Calculated properties

When a H interstitial defect in beta-trisilicon tetranitride (charge state -1, free-carrier scattering neglected, defect concentration 1 × 10²⁰ cm⁻³, directionally averaged) is calculated with r2SCAN + T-matrix and Boltzmann transport (remark: this method missed its lab check on dopants that give free carriers; the defect's scattering is probably a little low; this method makes the pure crystal's conductivity far too high), the lattice thermal conductivity at 300 K with a boundary scattering length of 20 nm is 20.8 W/(m K), the lattice thermal conductivity at 300 K with a boundary scattering length of 100 nm is 47.0 W/(m K) and the lattice thermal conductivity at 300 K with a boundary scattering length of 1000 nm is 93.8 W/(m K).
When Cl substituting for Al at the Σ11 (113)[1-10] symmetric tilt grain boundary in L12 Al3Sc (0.9 solutes per nm² of boundary) is calculated with r²SCAN (remark: not checked against measurements), the energy of segregation from the same kind of site in bulk Al₃Sc to the most stable site (negative if bound) is -1.53 eV.
We ran RPBE on a near-interface Si dangling bond with two C and one N back-bonds at nitrided SiO<sub>2</sub> on 4H-SiC(11-20) (0.6 Å into the 4H-SiC from interface 1, total charge 0, reaction: Si• + HF → Si-F + H) (remark: one path at one site in one model; the products have a lower arrangement; not checked against measurements) and found that its formation energy of the final state from the neutral dangling bond and gas-phase HF is 0.21 eV.
When the reaction CH3CH2OH* + Br* → CH3CH2O* + HBr* on W(110) is calculated with rev-vdW-DF2 (remark: this method missed its lab check), the activation barrier with respect to the separately adsorbed reactants is 1.30 eV.